Computed values

Crystal & Symmetry & Method & Remark & ΔH_f [eV/atom] \\
\hline
Ce2CuO4 & I4/mmm & DFT-PBEsol & - & -2.8 \\
MgTaNi2 & P4/mmm & hybrid DFT (HSE06) & - & -0.2 \\
BaSr4Y4 & I4/mmm & SevenNet-l3i5 (machine-learned potential) & - & 0.2 \\
PdTa2O6 & P-42_1m & DFT (LDA) & doubtful: it includes the strain energy of another functional's geometry & -2.5 \\